HSE06 hybrid DFT predicts that a Ta<sub>Zr</sub> center in AgS<sub>4</sub>Zr<sub>2</sub> [I4<sub>1</sub>/amd, tetragonal] (1 of 8 replaced) has a density of states within about 0.4 eV of the Fermi level of 0.197 states/eV per atom.

r2SCAN meta-GGA predicts that a neutral V<sub>W</sub> center (next to 8 W) in ordered W<sub>0.875</sub>Mo<sub>0.125</sub> [Im-3m, cubic] (periodic cell with 32 atoms) has a mean outward shift of the defect site's first shell of neighbours of -0.025 Å and a largest shift of a host atom of 0.026 Å.

mBEEF predicts that the (100) Al<sub>3</sub>Pt surface [Pnma, orthorhombic] (film thickness 10.2 Å) has a work function of 4.5 eV.

MACE-MPA-0 (machine-learned potential) predicts that CaMnNiP2 (calcium manganese nickel phosphide) [#119] has a bulk modulus of 85 GPa.